La8PdAu2 (C2/m) / r2SCAN meta-GGA / optical absorption per unit volume of a small spherical particle in water between 400 and 700 nm 19 μm²/μm³ / optical absorption per unit volume of a small spherical particle in water between 700 and 1350 nm 3.9 μm²/μm³
Hf4MnPd (P4/mmm) / r2SCAN meta-GGA / optical absorption per unit volume of a small spherical particle in water between 400 and 700 nm 15 μm²/μm³ / optical absorption per unit volume of a small spherical particle in water between 700 and 1350 nm 5.1 μm²/μm³
CaLa2Zn4Si4 (Immm) / r2SCAN meta-GGA / optical absorption per unit volume of a small spherical particle in water between 400 and 700 nm 11 μm²/μm³ / optical absorption per unit volume of a small spherical particle in water between 700 and 1350 nm 4.7 μm²/μm³
SrMg4 (I4/m) / r2SCAN meta-GGA / optical absorption per unit volume of a small spherical particle in water between 400 and 700 nm 16 μm²/μm³ / optical absorption per unit volume of a small spherical particle in water between 700 and 1350 nm 2.4 μm²/μm³
Y6SbP3Se2 (C2/m) / r2SCAN meta-GGA / optical absorption per unit volume of a small spherical particle in water between 400 and 700 nm 10 μm²/μm³ / optical absorption per unit volume of a small spherical particle in water between 700 and 1350 nm 15 μm²/μm³
TaNbW (Fmm2) / r2SCAN meta-GGA / optical absorption per unit volume of a small spherical particle in water between 400 and 700 nm 13 μm²/μm³ / optical absorption per unit volume of a small spherical particle in water between 700 and 1350 nm 4.9 μm²/μm³
Y4Pd2Zn5 (P2/m) / r2SCAN meta-GGA / optical absorption per unit volume of a small spherical particle in water between 400 and 700 nm 25 μm²/μm³ / optical absorption per unit volume of a small spherical particle in water between 700 and 1350 nm 5.0 μm²/μm³
Pd5AgSi (P4/mmm) / r2SCAN meta-GGA / optical absorption per unit volume of a small spherical particle in water between 400 and 700 nm 19 μm²/μm³ / optical absorption per unit volume of a small spherical particle in water between 700 and 1350 nm 5.3 μm²/μm³
CuAmSe2 (P3m1) / r2SCAN meta-GGA / optical absorption per unit volume of a small spherical particle in water between 400 and 700 nm 8.8 μm²/μm³ / optical absorption per unit volume of a small spherical particle in water between 700 and 1350 nm 12 μm²/μm³
ScNb2B4 (Immm) / r2SCAN meta-GGA / optical absorption per unit volume of a small spherical particle in water between 400 and 700 nm 12 μm²/μm³ / optical absorption per unit volume of a small spherical particle in water between 700 and 1350 nm 5.8 μm²/μm³
Zr4BN2 (Cmcm) / r2SCAN meta-GGA / optical absorption per unit volume of a small spherical particle in water between 400 and 700 nm 17 μm²/μm³ / optical absorption per unit volume of a small spherical particle in water between 700 and 1350 nm 5.2 μm²/μm³
Cs2CoBr4Cl2 (Immm) / r²SCAN+U+rVV10 / optical absorption per unit volume of a small spherical particle in water between 400 and 700 nm 7.2 μm²/μm³ / optical absorption per unit volume of a small spherical particle in water between 700 and 1350 nm 19 μm²/μm³
ScRhCuSn (F-43m) / r2SCAN meta-GGA / optical absorption per unit volume of a small spherical particle in water between 400 and 700 nm 16 μm²/μm³ / optical absorption per unit volume of a small spherical particle in water between 700 and 1350 nm 6.6 μm²/μm³
ordered Ba0.25Sr0.75Zn2 (P3m1) / r2SCAN meta-GGA / optical absorption per unit volume of a small spherical particle in water between 400 and 700 nm 19 μm²/μm³ / optical absorption per unit volume of a small spherical particle in water between 700 and 1350 nm 4.9 μm²/μm³
IST (Immm) / r²SCAN+rVV10 / optical absorption per unit volume of a small spherical particle in water between 400 and 700 nm 11 μm²/μm³ / optical absorption per unit volume of a small spherical particle in water between 700 and 1350 nm 9.0 μm²/μm³
Sr2Au15Sn2 (R-3m) / r2SCAN meta-GGA / optical absorption per unit volume of a small spherical particle in water between 400 and 700 nm 23 μm²/μm³ / optical absorption per unit volume of a small spherical particle in water between 700 and 1350 nm 3.8 μm²/μm³